Computed values

Formula & Space group & Case & Functional & Calculated energy band gap [eV] & measured \\
\hline
Ta2Al & - & (101) film, about 10 Å thick & v2-sregTM & 0.00 & - \\
BaIr2Sn2(100) slab & No. 129 & 6.8 Å slab & HSE & 0.00 & - \\
InAuZrTe3 & - & thin (010)-oriented layer, thickness t ≈ 8 Å (ordered-cell indices), Hg substitution at the outermost In sites & GGA-PBEsol & 0.00 & - \\
Na2TlAs & No. 11 & - & HSE & 0.53 & - \\
Rh2O3(II)-type ferric oxide(100) slab & - & 13.8 Å slab & PBEsol+DMFT & 2.63 & bulk Fe2O3 (R-3c): band gap 2.3 eV \\
NbMoC2 & No. 189 & - & GGA-PBEsol & 0.00 & - \\
Ca6Si2SO & No. 12 & - & GGA-PBEsol & 0.57 & - \\
Au5Ag4Al & No. 123 & - & r²SCAN & 0.00 & - \\
PdAuSn(110) slab & No. 107 & 12.5 Å slab & LDA & 0.00 & - \\
Ti5Co & No. 194 & - & r²SCAN & 0.00 & - \\
ZrTi2Te6 & No. 162 & freestanding sheet, 1L & LDA & 0.00 & - \\
BaS2O & No. 41 & - & r²SCAN & 1.37 & - \\
MgCu3O4 & Cmmm & - & TPSS & 0.00 & - \\
La5In3 & No. 140 & - & HSE & 0.00 & - \\
SrMgPd2 & R-3m & (11-20) surface, 4.5 Å film & HSE & 0.00 & - \\
Ga2AlAs3 & Cc & (010) surface, 10.4 Å film & LDA & 1.15 & - \\